1. bare AlN(10-10), ordered monolayer of the carboxylic acid C7H5F9O2 (R-COOH → RCOO* + H*, R = 1H,1H,2H,2H-perfluorohexyl, H* on a surface anion), 2.59 molecules per nm², 2 per cell: r2SCAN+rVV10 on rev-vdW-DF2 geometries (remark: this kind of calculation missed its lab check; such changes were mostly too negative) surface-dipole contribution to the work function change on coating (vacuum-level step, no band bending) -0.11 eV
2. reactant-side complex (gas-phase ligand exchange, Ru(CH3)F4 + Al(CH3)3 → Ru(CH3)2F3 + Al(CH3)2F), quartet electronic state: r2SCAN-D4//ωB97X-D3(BJ) (remark: not checked against measurements) H − H(separated reactants) at 298 K -79.5 kJ/mol
3. lithium- and gallium-codoped wurtzite ZnO, with 16.7% and 16.7% of cation sites occupied, respectively, zero stress, one Zn32Li8Ga8O48 SQS supercell, coherent switching path through the planar layered-hexagonal structure: r2SCAN+rVV10 (remark: not checked against measurements) energy barrier to polarisation reversal, ΔEb 72.8 meV per formula unit, total energy change on polarization reversal with the dopant configuration frozen 3.4 meV per formula unit, Ps along c (ΔP/2) 86.3 μC/cm²
4. reaction Ru(CH2CHCHCH2)(PhEt)(g) + 6 N2H4(g) → Ru(s) + 12 HCN(g) + 14 H2(g), PhEt: ethylbenzene: CCSD(T) with measured sublimation enthalpies ΔH(298 K) of reaction 8.22 eV